Calculated properties

| formula | space group | system | functional | remark | result |
|---|---|---|---|---|---|
| Hf3TaSe8 | C2/m | sheet, 2 ML | LDA | - | density of states within about 0.2 eV of the Fermi level 0.295 states/eV per atom |
| Mn3Fe4 | R-3m | (0001) slab, 11.2 Å thick | PET-OMat-S (machine-learned potential) | - | surface energy 2.84 J/m2 |
| α-V2O5 | Pmmn | sheet, 1-layer | r2SCAN+rVV10 | - | cleavage energy 0.47 J/m2 |
| KCuTiN2 | P-4m2 | - | GGA-PBEsol | - | lattice constant a 3.550 Å; lattice constant c 6.134 Å |
| Li3Zn2SbO6 | C2/m | (010) slab, 9.0 Å thick | LDA | - | surface energy 1.20 J/m2 |
| MoNi | P4/mmm | (101) slab, 6.4 Å thick | GGA-PBE | - | density of states within about 0.2 eV of the Fermi level 1.042 states/eV per atom |
| ZrTiSi4 | F222 | - | GGA-PBE | - | lattice constant a 4.968 Å; lattice constant b 8.507 Å; lattice constant c 8.797 Å |
| SrCaPt2Cd | Imm2 | (010) surface, 8.8 Å film | GGA-PBE | doubtful: it includes the strain energy of another functional's geometry | surface energy 0.83 J/m2 |